DFT results

ZnInGaO4 (zinc indium gallium oxide) in R3m, Pb dopant on a Ga site (PbGa); r²SCAN; Bader charge of the Pb atom (defect charge +1) 2.12 e
2H-MoS2 in P63/mmc, Pb on Mo's site; r2SCAN+rVV10 (remark: this charge state isn't settled); Bader charge of the Pb atom (defect charge 0) 1.18 e
ordered Ge0.25Si0.75 in P-4m2, Pb dopant on a Si site (PbSi), ordered alloy, Wyckoff 2g, site coordination 2 Si + 2 Ge, d_avg = 2.38 Å; r²SCAN (remark: may be far off, from a poor partition); Bader charge of the Pb atom (defect charge 0) 0.00 e
alpha-Ga2O3 in R-3c, Pb dopant on a Ga site (PbGa); r²SCAN; Bader charge of the Pb atom (defect charge +1) 2.20 e; Bader charge of the Pb atom (defect charge 0) 1.74 e; Bader charge of the Pb atom (defect charge -1) 1.39 e
sinoite (Si2ON2), Pb dopant on a Si site (PbSi); r²SCAN; Bader charge of the Pb atom (defect charge 0) 1.91 e; Bader charge of the Pb atom (defect charge -2) 1.21 e; Bader charge of the Pb atom (defect charge -4) 0.71 e
4H-SiC, Pb dopant on a C site (PbC), Wyckoff 2b site, 4-fold coordinated by Si, mean neighbour distance 1.88 Å; r²SCAN; Bader charge of the Pb atom (defect charge +1) -1.28 e; Bader charge of the Pb atom (defect charge 0) -1.71 e